Simulation summary

When LiCuMgSiS4 (Pc) is calculated with r²SCANh, the net magnetic moment μ is 0.00 μ_B/atom.

When cubic Ti₃VC₃N (I4₁32) is calculated with r²SCAN, the shear elastic modulus is 214 GPa and the modulus of elasticity is 514 GPa.

When Mg3ZnS4 (I-42m) is calculated with HSEsol, the cell volume per atom is 21.6 Å^3/atom.

We ran r²SCAN+rVV10 on trigonal HgZn₃Si₂₁P₃ (P-3m1) and found that its crystallographic density D_x is 3.13 g/cm^3, its ΔE vs. competing phases is 38 meV/atom and its cohesive energy (E_coh) is 4.25 eV atom⁻¹.

We ran r²SCAN on Sr3Pd4H12 (P4/mmm) and found that its formation energy is -0.45 eV atom⁻¹.

We ran r²SCAN on K2Gd4MgHf2O12 (C2/c) and found that its mean surface energy of the equilibrium morphology is 0.58 J/m2, its Wulff area ratio A_{hkl}/A_total for the dominant form is 66 %, its Wulff shape flatness is 3.69, its elongation ratio of the Wulff shape is 1.13, its sphericity of the Wulff shape is 0.67 and its formation energy at a particle size of 5 nm is -3.262 eV atom⁻¹.

We ran r²SCAN+rVV10 on orthorhombic BaLaPdPt (Pmmn) and found that its cell volume per atom is 27.1 Å^3/atom.

When triclinic Li₇Ba₆Cu₃MgGe₄Si₂S₂₄ (P1) is calculated with r²SCAN, the net magnetic moment μ is 0.00 μ_B/atom.